Computed values

Formula  Symmetry  System  Method  Refractive index n at 589 nm (below the direct band gap)  Double refraction at 589 nm (if that is longer than the direct-gap wavelength)
AlSbO4  Cmm2  gap: G0W0, wavelength: 589, thickness: 500  r²SCAN with independent particles and G0W0's gap, at 589 nm  1.84  0.079
Mg6NbO8  Pmma  gap: G0W0, wavelength: 589, thickness: 500  r²SCAN with independent particles and G0W0's gap, at 589 nm  1.89  0.272
Al5Nb3O12  P-3c1  gap: HSE06, wavelength: 589, thickness: 500  r²SCAN with independent particles and HSE06's gap, at 589 nm  2.59  0.839
bismuth pyrotitanate (Bi2Ti2O7)  P31  gap: own, wavelength: 589, thickness: 500  r²SCAN with independent particles and r²SCANh's gap, at 589 nm  2.56  0.002
Ti5WO13  C2  gap: HSE06, wavelength: 589, thickness: 500  r²SCAN with independent particles and HSE06's gap, at 589 nm  2.54  0.111
3C-silicon carbide  F-43m  gap: HSE06, wavelength: 589, thickness: 500  r²SCAN with independent particles and HSE06's gap, at 589 nm  2.53  0.000
inverse spinel nickel manganite  P4122  gap: HSE06, wavelength: 589, thickness: 500  r²SCAN+U with independent particles and HSE06's gap, at 589 nm  2.93  0.039
GdCr2SbO6  Pc  gap: HSE06, wavelength: 589, thickness: 500  r²SCAN with independent particles and HSE06's gap, at 589 nm  2.42  0.077